Task: estimate the PBE+D3 result for Cs2LiLaCl6 (space group P4/mmm) (remark: doubtful).
Answer: hole mass (harmonic mean over directions) 4.149 m_e

Task: estimate the rev-vdW-DF2 result for Sr2ZrSnO6 (space group I4/m) (remark: doubtful).
Answer: hole mass (harmonic mean over directions) 2.422 m_e

Q: What does PBE+D3(BJ) give for In4 S3 Se1 (space group P1, #1) (biaxial ε<sub>∥</sub> = -1.5%, (001) plane)?
A: The hole mass (harmonic mean over directions) is 0.288 m_e, the energy relative to the unstrained cell is 2.124 meV/atom and the mean in-plane stress, positive in tension is -0.923 GPa.

Task: estimate the DFT-PBEsol result for a sheet of Ca1 H2 O2.
Answer: hole mass (harmonic mean over directions) 1.252 m_e